Calculated properties

ordered AlAs₀.₇₅P₀.₂₅ in Pm3̄m | r²SCAN | mixing energy relative to AlAs and AlP in the Fm3̄m structure: 13.27 meV/atom